alpha-Al2O3, substitutional Sc on the Al site (Sc_Al), charge +1, spin 1/2, about C1 symmetry, nucleus: O with 4 Al at 1.89 to 2.07 Å, 2.39 Å from the atom with the most spin; DFT-HSE06; net p spin on the atom (in its PAW sphere): 0.232 electrons
a shorted capacitor of polar (Pca21) Hf0.5Zr0.5O2 (001) between RuAl(110) electrodes, 8 cation planes thick, ordered alloy, CsCl-type RuAl strained to fit the film, abrupt single-domain model, polarization counted from cubic fluorite, with 1/2 N added for each outermost cation at its top interface; RPBE on r2SCAN+rVV10 geometries (remark: not checked against measurements); difference between the polarities in the two interfaces' mean electron barrier (polarized up minus down): -0.21 eV; energy difference between the polarities (polarized up minus down): -0.33 J/m²